At the BLYP level, cubic NaBrO₃ in P2₁3 shows an isotropic shear modulus of 14.2 GPa, an E_iso of 35.2 GPa, an isotropic transverse contraction ratio of 0.242, a C11 of 41.8 GPa, a C12 of 13.2 GPa and a C13 of 13.2 GPa. Experimentally, it has a shear modulus of 16.69 GPa (cubic, single crystal, 300 K, Hill average of single-crystal constants, adiabatic, ultrasonic pulse), a Poisson's ratio of 0.265 (cubic, single crystal, 298 K, Hill average of single-crystal constants, adiabatic, ultrasonic pulse), a C11 of 54.5 GPa (cubic, single crystal, 298 K) and a C12 of 19.1 GPa (cubic, single crystal, 298 K).